## Sc2GaBiO6 (Cm)
PBEsol results
remark: doubtful
hole mass (harmonic mean over directions): 1.632 m_e

## layered TiLiO$_{2}$
WC results
density of states within about 0.2 eV of the Fermi level: 0.397 states/eV per atom
mean Fermi velocity: 3.859 10⁵ m/s

## Al$_{2}$PBi (R$\bar{3}$m), fixed Al$_{2}$PSb cell
PBEsol results
mean distance to the nearest neighbour: 2.597 Å
mean distance from the Bi site to its 6 nearest neighbours: 2.910 Å

## ZrHfO$_{4}$ (I4$_{1}$/a), uniaxially strained by +1.5% along [001]
r2SCAN results
volume: 11 Å³ per atom